Calculated properties

crystal  symmetry  system  method  remark  result
Y3Mn2Ge7  P2/m  -  PBEsol+DMFT  -  maximum long-time d-shell magnetic moment in the paramagnetic phase 0.478 μ_B; maximum instantaneous local moment of a d shell 1.996 μ_B
Au3In  Pmmn  (001) surface, 10.3 Å film  r²SCAN  -  E<sub>surf</sub> 0.6 J m⁻²
MgAgP  F-43m  -  HSE06  -  a-axis lattice constant 6.110 Å; theoretical density 4.750 g/cc; mean distance to the closest neighbouring atom 2.646 Å; closest atom–atom distance 2.646 Å
MgZn<sub>2</sub>Te<sub>3</sub>(100) surface  I-4m2, No. 119  8.7 Å thin film  r²SCAN  -  electron affinity 3.2 eV
Hf<sub>2</sub>SnS<sub>5</sub>Se  -  vanadium substitutional on hafnium (next to 6 S) in a sheet, 1/6 substitution  PBEsol  -  WF 5.9 eV
Ag4TeSe5  I4/m  Cl substituting for Se (next to 5 Ag and 1 Te), 1 in 15  mBEEF  doubtful: it includes the strain energy of another functional's geometry  energy of substitution -1.2 eV
BaInBi<sub>4</sub>  F-43m, No. 216  -  vdW-DF-cx  -  K<sub>0</sub> 42 GPa
Ti<sub>3</sub>WAl<sub>2</sub>C<sub>2</sub>  P3m1, No. 156  silver substitutional on titanium (Ag<sub>Ti</sub>) (site 2 of 3), 1/12 substitution  HSE06  -  DOS within ~0.4 eV of E<sub>F</sub> 0.311 states/eV per atom
Sr<sub>5</sub>Al<sub>6</sub>  P-6m2, No. 187  neutral strontium vacancy (V<sub>Sr</sub>) (16-fold site), 33-atom host supercell, Al-rich regime  PBEsol  -  formation energy E<sub>f</sub> 1.1 eV
Ba<sub>3</sub>SiO<sub>5</sub>  I4/mcm, No. 140  rhenium substitutional on silicon (Re<sub>Si</sub>), 1/4 substitution  rev-vdW-DF2  doubtful: it includes the strain energy of another functional's geometry  energy of substitution 6.9 eV
WTaAs<sub>3</sub>(001) surface  C2/m, No. 12  8.0 Å thin film  r²SCAN  -  computed bandgap 0.0 eV
Sc<sub>5</sub>GeS<sub>4</sub>(001) surface  I4/m, No. 87  10.4 Å thin film  PBEsol  -  E<sub>surf</sub> 0.7 J m⁻²
BaIrSbO6  P312  (11-20) surface, 10.6 Å film  r2SCAN+D3(BJ)  -  ionization potential 5.5 eV
MgSn<sub>3</sub>  I4/mmm, No. 139  indium substitutional on tin (In<sub>Sn</sub>) (site 2 of 2), 1/24 substitution  LDA  doubtful: it includes the strain energy of another functional's geometry  energy of substitution -0.2 eV
ScPtGa  P-6m2  -  r²SCAN  -  DOS within ~0.4 eV of E<sub>F</sub> 0.541 states/eV per atom
delafossite AgAlO<sub>2</sub>  R-3m, No. 166  selenium substitutional on oxygen (Se<sub>O</sub>), 1/26 substitution  PBEsol  doubtful: the cell isn't fully relaxed  energy of substitution 5.1 eV
Cu2HgSnTe4  I-42m  Br substituting for Te, 1 in 16  PBEsol  -  energy of substitution -0.1 eV
Hf2GaBi3  P-4m2  neutral O interstitial, 24-atom cell, from the pure elements  optPBE-vdW  doubtful: it includes the strain energy of another functional's geometry  formation energy E<sub>f</sub> -3.3 eV
Hf<sub>2</sub>Ti<sub>5</sub>N<sub>7</sub>  R-3m, No. 166  phosphorus substitutional on nitrogen (P<sub>N</sub>) (site 4 of 4), 14.3% P substitution  r2SCAN+rVV10  -  DOS within ~0.4 eV of E<sub>F</sub> 0.418 states/eV per atom
ordered Mg<sub>0.4</sub>Zn<sub>0.6</sub>Se  I-4m2, No. 119  -  PET-MAD-S 1.6 (machine-learned potential)  -  Voigt–Reuss–Hill shear modulus 23.84 GPa; VRH-averaged elastic modulus E 62.51 GPa; elastic tensor component C<sub>11</sub> 93.94 GPa; elastic tensor component C<sub>12</sub> 25.14 GPa; elastic tensor component C<sub>13</sub> 45.35 GPa; elastic tensor component C<sub>33</sub> 76.63 GPa
LaYO<sub>2</sub>Te  I4mm, No. 107  -  HSE06  -  volume per atom 21 Å³ per atom
CsSnGaF<sub>6</sub>  P1, No. 1  neutral hydrogen interstitial (H<sub>i</sub>), relative to the pure elements, supercell of 27 atoms  LDA  doubtful: it includes the strain energy of another functional's geometry  formation energy E<sub>f</sub> 1.6 eV
PdAsO<sub>4</sub>  I4<sub>1</sub>md, No. 109  -  r²SCAN  -  volume per atom 11 Å³ per atom
BiGaSe<sub>3</sub>(010) surface  P2<sub>1</sub>/m, No. 11  11.7 Å thin film  r²SCAN  doubtful: the cells may differ in a second way, such as a distortion that only some of them made, so their differences needn't come from the stated change  electron affinity 4.2 eV